Computed values

compound	symmetry	case	functional	remark	substitutional energy [eV]
CdI2-type hafnium(IV) selenide	-	chlorine dopant on a selenium site, 1 of 18 replaced	LDA	doubtful: it includes the strain energy of another functional's geometry	-0.91
TaW2Si6	C2/m	hafnium dopant on a tungsten site, 1 of 6 replaced	PBE	-	0.18
hexagonal pentavanadium trisilicide	-	tungsten dopant on a vanadium site (8-fold site), 1 of 20 replaced	PET-OMat-S (machine-learned potential)	-	0.98
ordered Ge2.5Si0.5N4	I-4	bismuth dopant on a germanium site (site 2 of 2), 1 of 10 replaced	LDA	doubtful: it includes the strain energy of another functional's geometry	4.62